compound	symmetry	method	minimum optical phonon frequency ω_min at the Γ point (imaginary modes negative) [cm-1]
Cs2Ge2Cl3Br3	P-4m2	PET-OMAD-S (machine-learned potential)	-135.6
hexagonal WSeTe	P-6m2	LDA	25.54